Calculated properties

CsScP2S6 [P312] | r²SCAN+rVV10 | theoretical minimum direct band gap 2.89 eV